A Ga atom (bonded to 4 O at 1.84 to 1.92 Å) in reduced-density amorphous InGaZnO4 (ρ = 4.75 g cm⁻³) (defect-free quenched configuration #5) was studied in HSE06 on r²SCAN geometries (remark: such values missed their lab check; a learned potential made the glass), where its ⁷¹Ga quadrupole coupling C_Q (eQV_zz/h) equals 25.8 MHz.